{"formula": "RhTaSi", "sg": "Pnma", "case": "r²SCAN geometry, b < a < c setting", "xc": "r2SCAN+SOC", "ρ₀λ product along a (constant mean free path approximation) [×10⁻¹⁶ Ω m²]": 63.2, "ρλ along the b axis at constant λ [×10⁻¹⁶ Ω m²]": 45.2, "ρ₀λ product along c (constant mean free path approximation) [×10⁻¹⁶ Ω m²]": 65.4, "resistivity scaling figure of merit ρλ (constant-λ approximation, from orientation-averaged σ) [×10⁻¹⁶ Ω m²]": 56.3}
{"formula": "Os2B3", "sg": "P6_3/mmc", "case": "r²SCAN geometry", "xc": "r2SCAN+SOC", "ρ₀λ product along a (constant mean free path approximation) [×10⁻¹⁶ Ω m²]": 13.7, "ρ₀λ product along c (constant mean free path approximation) [×10⁻¹⁶ Ω m²]": 25.0, "resistivity scaling figure of merit ρλ (constant-λ approximation, from orientation-averaged σ) [×10⁻¹⁶ Ω m²]": 16.1}